First-principles data

Within RPBE, one adsorbed Mo atom on an Co(10$\bar{1}$0) substrate (remark: the saddle is unconfirmed; functionals disagree on its spin) is found to have an adatom–Co bond length (shortest) at the lowest-barrier diffusion transition state of 2.19 Å, a height h at the TS of the most favorable hop, above the top atom of the clean surface of 1.28 Å, a Bader charge at the saddle point of the lowest-barrier hop of 0.33 e and an absolute Hirshfeld spin moment of the adatom at the saddle point of the easiest hop of 1.41 μB.